rhombohedral In₅N₃P₂ in R3m, #160, neutral vacant phosphorus site (site 1 of 2), 30-atom supercell, elemental reference states; mBEEF (remark: doubtful: it includes the strain energy of another functional's geometry); E_form: 0.62 eV
RuCuAl4 in P4/mmm, neutral Cu vacancy, 24-atom cell, from the pure elements; MACE-MPA-0 (machine-learned potential); E_form: 1.14 eV
tetragonal W₆NbTa in P4/mmm, #123, neutral vacant niobium site, 32-atom supercell, elemental reference states; r²SCAN; E_form: 4.53 eV
SrCu2B2O6 in I4/mcm, neutral O interstitial, 44-atom cell, from the pure elements; HSE (remark: not the ground state; doubtful: it includes the strain energy of another functional's geometry); E_form: 2.74 eV
tetragonal BiPtCa₄O in I4mm, #107, neutral antisite calcium on the bismuth sublattice, 35-atom supercell, elemental reference states; r²SCAN; E_form: 4.70 eV
hexagonal TiHfAsP in P6₃mc, #186, neutral vacant titanium site, 32-atom supercell, elemental reference states; r²SCAN; E_form: 3.24 eV
monoclinic Zr₃Hf₂C₂N₃ in Cm, #8, neutral vacant nitrogen site (site 3 of 3), 30-atom supercell, elemental reference states; r²SCAN; E_form: 3.26 eV
tetragonal PdTi₂Si₂ in P4/mbm, #127, neutral vacant silicon site, 30-atom supercell, elemental reference states; MS-B86bl (remark: doubtful: it includes the strain energy of another functional's geometry); E_form: 2.46 eV
tetragonal Pd₃Ti₅ in P4/mmm, #123, neutral antisite palladium on the titanium sublattice (site 3 of 3), Ti-rich environment, 32 atoms per supercell; r²SCAN+SOC; E_form: 1.52 eV
Ti4CSb2P in P-3m1, neutral C vacancy, 32-atom cell, from the pure elements; DFT-LDA (remark: doubtful: it includes the strain energy of another functional's geometry); E_form: 2.59 eV
trigonal Ga₃NiSc₃Si₂ in P31m, #157, neutral vacant scandium site, 27-atom supercell, elemental reference states; TM (remark: doubtful: it includes the strain energy of another functional's geometry); E_form: 3.14 eV
tetragonal Pd₄Ti in I4/m, #87, neutral antisite titanium on the palladium sublattice, Pd-rich environment, 30 atoms per supercell; GGA-PBEsol; E_form: 1.42 eV
Cd2HgZnS4 in P1, neutral Hg vacancy, 32-atom cell, from the pure elements; r²SCAN+rVV10; E_form: 3.16 eV
monoclinic RuTiZr₂N₄ in P2₁/m, #11, neutral vacant nitrogen site (next to 3 Ti and 3 Zr), 32-atom supercell, elemental reference states; r²SCAN; E_form: 3.61 eV
orthorhombic NiHfP in Pnma, #62, neutral antisite nickel on the phosphorus sublattice, 24-atom supercell, elemental reference states; GGA-PBEsol; E_form: 1.92 eV
cubic BiGaZn in F4̄3m, #216, neutral nitrogen in an interstitial position, 24-atom supercell, elemental reference states; r²SCAN (remark: doubtful); E_form: 1.09 eV
monoclinic ZnCd₄S₄Te in Cm, #8, neutral vacant cadmium site (site 1 of 4), 30-atom supercell, elemental reference states; GGA-PBEsol; E_form: 2.62 eV
tetragonal NbTaY₂Si₂ in P4̄m2, #115, neutral vacant yttrium site, 24-atom supercell, elemental reference states; HSE (remark: doubtful: it includes the strain energy of another functional's geometry); E_form: 3.45 eV
trigonal AgAu in P3̄m1, #164, neutral antisite gold on the silver sublattice, Au-rich environment, 36 atoms per supercell; GGA-PBEsol; E_form: -0.10 eV
monoclinic Cd₈S₃Se₃Te₂ in Pm, #6, neutral hydrogen in an interstitial position, 32-atom supercell, elemental reference states; vdW-DF2 (remark: doubtful: it includes the strain energy of another functional's geometry); E_form: 1.90 eV
terlinguaite (Hg₂OCl), neutral vacant mercury site (5-fold site), 32-atom supercell, elemental reference states; DFT-LDA (remark: doubtful: it includes the strain energy of another functional's geometry); E_form: 2.95 eV
Sc6CuTe2 in P-62m, neutral Cu-on-Te antisite, 27-atom cell, from the pure elements; r²SCAN-L (remark: doubtful: it includes the strain energy of another functional's geometry); E_form: 2.89 eV
rhombohedral Nb₅TaC₃ in R3, #146, neutral antisite niobium on the tantalum sublattice, 36-atom supercell, elemental reference states; PET-OMAD-S (machine-learned potential); E_form: 0.20 eV
monoclinic Ge₄Bi₃InTe₁₀ in Pm, #6, neutral vacant tellurium site (site 5 of 10), 36-atom supercell, elemental reference states; HSE (remark: doubtful: it includes the strain energy of another functional's geometry); E_form: 1.26 eV
Sn2SSe in R3m, neutral S-on-Sn antisite (next to 3 S), 28-atom cell, from the pure elements; DFT-LDA (remark: doubtful: it includes the strain energy of another functional's geometry); E_form: 0.99 eV
trigonal TaTiC in P3m1, #156, neutral antisite titanium on the tantalum sublattice, 27-atom supercell, elemental reference states; DFT-LDA (remark: doubtful: it includes the strain energy of another functional's geometry); E_form: -0.02 eV
orthorhombic CoW₃B₃ in Cmcm, #63, neutral vacant cobalt site, 42-atom supercell, elemental reference states; r²SCAN; E_form: 1.40 eV
W3MoS5Te3 in P3m1, neutral Te vacancy (site 1 of 3), 36-atom cell, from the pure elements; MS1 (remark: doubtful: it includes the strain energy of another functional's geometry); E_form: 1.84 eV
La2Co2GeSi in P4mm, neutral Co vacancy, 24-atom cell, from the pure elements; GGA-PBEsol; E_form: 1.29 eV
orthorhombic Si₄C₃Ge in Pmc2₁, #26, neutral vacant germanium site, 32-atom supercell, elemental reference states; BEEF-vdW; E_form: 2.66 eV
orthorhombic Ga₂InCa₅ in Fmmm, #69, neutral indium interstitial, 32-atom supercell, elemental reference states; mBEEF (remark: doubtful: it includes the strain energy of another functional's geometry); E_form: 0.52 eV
Mg3Ga in R-3m, neutral Ga vacancy (site 2 of 2), 32-atom cell, Mg-rich; r²SCAN; E_form: 1.10 eV